DFT results

amorphous SiO2 with 4.1 OH per nm², etch step (*O)3SiF + FNO(g) → (*O)2SiF2 + *ONO (FNO breaking the Si-O back bond), at the Si that starts bonded to F at 1.58, O at 1.60, O at 1.61 and O at 1.63 Å, whose 1.60 Å bond breaks, 1.45 nm² cell / r2SCAN+rVV10 (remark: one patch of a glass that a learned potential made; one site of one small amorphous model; the reference surface relaxed to a lower form; the surface is metastable, as it has a lower form) / highest occupied level of the slab relative to the vacuum level before reaction -8.31 eV / E<sub>LUMO</sub> − E<sub>vac</sub> of the slab before reaction -2.09 eV / change in outward dipole moment per cell from the initial surface to the adsorbed products 0.26 e Å